Calculated properties

According to HSE06-D3//r2SCAN+rVV10, HfCl4 adsorbed on α-cristobalite SiO2(101) with 4.9 Cl per nm² (coverage 0.61 per nm², intact) (remark: not checked against measurements) has an adsorbate binding energy Eb (more negative = stronger binding) of -0.50 eV.